Simulation summary

- SrNi2V2O8 (I4_1cd): r2SCAN+U net magnetization 0.00 μB/atom
- RbHg2In4 (I4/mmm): r2SCAN+rVV10 net magnetization 0.00 μB/atom
- BaSr2MgSi2O8 (P-3m1): HSE06 net magnetization 0.00 μB/atom
- Au2GaBS4 (I-4): r2SCAN+rVV10 net magnetization 0.00 μB/atom
- BaBiSb (P2_1/m): vdW-DF-cx net magnetization 0.00 μB/atom
- AgZn2InS4 (I-4): r2SCAN+rVV10 net magnetization 0.00 μB/atom
- ordered AgAlSe1.5S0.5 (C2): HSE06 net magnetization 0.00 μB/atom
- CaNiF6 (R-3): r²SCAN net magnetization 0.00 μB/atom
- Zn2InSe4 (I-4): r2SCAN+rVV10 net magnetization 0.00 μB/atom
- NaSbTe2 (R-3m): HSE06+D3 net magnetization 0.00 μB/atom
- ScTiNi2Sn2 (P-4m2): r²SCAN net magnetization 0.00 μB/atom
- Sb3Te2S2 (C2/m): r2SCAN+rVV10 net magnetization 0.00 μB/atom
- Y4InSe3 (I4/mmm): r²SCAN net magnetization 0.00 μB/atom
- YTiB4 (P6/mmm): r²SCAN net magnetization 0.00 μB/atom
- Ca2LaN2 (R-3m): r²SCAN net magnetization 0.00 μB/atom
- TiCr3Al2C2 (P3m1): r²SCAN net magnetization 0.00 μB/atom
- YZnSn (P6_3/mmc): r²SCAN net magnetization 0.00 μB/atom
- RbHfF5 (Cmce): r²SCAN net magnetization 0.00 μB/atom
- CrUO4 (Pbcn): r²SCAN net magnetization 0.67 μB/atom
- Sc4ZnAl3 (R-3m): r²SCAN net magnetization 0.00 μB/atom
- HfTi5N5 (C2/m): r²SCAN net magnetization 0.00 μB/atom
- Pb2TeO5 (C2/c): r²SCAN net magnetization 0.00 μB/atom
- YPd2Si (Pnma): r²SCAN net magnetization 0.00 μB/atom
- Sr2CdP2 (Cmc21): r2SCAN+rVV10 net magnetization 0.00 μB/atom
- ZnGa2SnP4 (I-42m): r²SCAN net magnetization 0.00 μB/atom
- Mg3Ag2 (I4/mmm): r2SCAN+rVV10 net magnetization 0.00 μB/atom
- apatite Ca5(PO4)3F: r²SCAN net magnetization 0.00 μB/atom
- Bi3FeO7 (Imma): r²SCAN net magnetization 0.00 μB/atom
- hcp Co (P6_3/mmc): r²SCAN net magnetization 1.75 μB/atom [expt.: saturation moment per atom 1.72 μB (from saturation magnetisation)]
- Sc5GeTe4 (I4/m): r²SCAN net magnetization 0.00 μB/atom
- Ba4SI3 (P2/c): r²SCAN net magnetization 0.00 μB/atom
- ordered In0.5Ga0.5As0.5P0.5 (R3m): r2SCAN+rVV10 net magnetization 0.00 μB/atom